Simulation summary

formula  system  functional  atomic charge of Zr from Bader analysis [e]  summed ligand Bader charge [e]  Δz of the Zr atom (positive outward) [Å]  shortest Zr–surface bond length [Å]  number of remaining Zr–surface bonds
β-ZrF4(100) with one ZrF4 adunit  added Zr atom (originally bonded to 6 F) carrying 2 acnac (the surface has 2 F fewer; acnac = 4-iminopent-2-en-2-olate), 1.54 nm² cell  r2SCAN+rVV10  2.72  -1.00  0.42  2.10  3